First-principles data

At the r²SCAN level, orthorhombic ordered Ta0.5Nb0.5B(111) in Pmn2_1, no. 31 shows a surface energy of 3.45 J/m^2.
According to HSE, rhombohedral Ca3F2O12Ta4 in R-3m, no. 166 has a cell volume per atom of 13.5 Å³ per atom.
At the r2SCAN+rVV10 level, tetragonal Ag4GeIn2Mg13Te20 in I-4, no. 82 shows a D_calc of 4.51 g/cc and a cohesive energy of 3.10 eV atom⁻¹.
According to DD-RSH-CAM with spin-orbit coupling, Al2TaVN4 in Pmmn has a calculated smallest vertical gap relative to the band gap Eg, both from DD-RSH-CAM of 0.15 eV.